Calculated properties

[PBEsol] CIn2Te (#160), ε_biax = +1.5% in the (0001) plane, all other strains zero: density of states within about 0.2 eV of the Fermi level = 0.019 states/eV per atom, energy relative to the unstrained cell = 4.678 meV/atom, mean in-plane stress, positive in tension = 2.062 GPa
[r2SCAN] V2Se5 (I4/mmm): density of states within about 0.2 eV of the Fermi level = 0.704 states/eV per atom
[PBEsol] lanthanum hexaboride (#221), external pressure of 7.5 GPa: lowest optical phonon at the zone centre (negative if imaginary) = 202.8 cm⁻¹
[SevenNet-l3i5 (machine-learned potential)] CdCu2O3 (P3m1): bulk modulus = 111 GPa
[r2SCAN] Ag4AuMnO5 (#63): largest spin moment on one atom = 3.650 μB
[PBEsol] fluorite-type lutetium dihydride, (111)-plane biaxial strain: +0.5%: lattice constant a = 4.976 Å, density = 9.542 g/cm³, mean distance to the nearest neighbour = 2.150 Å, shortest distance from Lu to its first shell of neighbours = 2.150 Å, longest distance from Lu to its first shell of neighbours = 2.156 Å, strain normal to the (111) plane = -0.212 % [measured: unstrained LuH2 (fluorite type, Fm-3m): a = 5.033 Å; unstrained LuH2 (fluorite, Fm-3m): density = 9.22 g/cm³]
[PBEsol] chalcopyrite copper gallium diselenide, external pressure of 4 GPa: theoretical band gap = 0.3 eV [measured: CuGaSe2 (chalcopyrite, I-42d) at ambient pressure: band gap = 1.7 eV (298 K)]
[PBE] LuAP (#148), with the lattice vectors of ScAlO3: theoretical band gap = 4.9 eV
[PBEsol+D3] C7Si6Sn (#160), -2.25% strain applied along the [0001] axis: electron effective mass = 0.39 m_e
[PBEsol] HgMg2STe2 (#156): electron effective mass = 0.07 m_e
[vdW-DF-cx] cadmium indium sulfide (#82): theoretical band gap = 1.4 eV [measured: CdIn2S4 (spinel, Fd-3m): band gap = 2.3 eV]
[PBEsol] B2 CoFe (#221) (remark: doubtful): elastic constant C44 = 143.7 GPa